DFT results

LDA gives AgHgSI [#51] ((001) biaxial strain, ε = +1.6%) a hole mass (harmonic mean over directions) of 1.228 m_e.

BEEF-vdW gives Ga7AlTeSe7 [P3m1] a hole mass (harmonic mean over directions) of 0.282 m_e.

r2SCAN predicts that SrZrTeO₆ [#149] (P = 9 GPa) (remark: doubtful) has a hole mass (harmonic mean over directions) of 6.516 m_e.

rev-vdW-DF2 gives WMo2Se4Te2 [P3m1] (+2.4% uniaxial strain along [11-20]) a hole mass (harmonic mean over directions) of 0.698 m_e, an energy relative to the unstrained cell of 5.546 meV/atom and a uniaxial stress, positive in tension of 3.232 GPa.

r2SCAN+rVV10 predicts that C₃H₅N₃O₈ [#36] ((001) biaxial strain, ε = -1%) (remark: doubtful) has a hole mass (harmonic mean over directions) of 5.352 m_e.

PBEsol gives tetragonal scheelite bismuth orthovanadate ((001) biaxial strain, ε = +0.8%) a hole mass (harmonic mean over directions) of 1.134 m_e, an energy relative to the unstrained cell of 1.091 meV/atom and a mean in-plane stress, positive in tension of 1.718 GPa.

r2SCAN+rVV10 predicts that C₆H₉N₅Pd [#2] (P = 4 GPa) (remark: doubtful) has a hole mass (harmonic mean over directions) of 2.476 m_e.

r2SCAN+D3(BJ) predicts that C₂₀H₂₈O₄ [#2] (remark: doubtful) has a hole mass (harmonic mean over directions) of 5.375 m_e.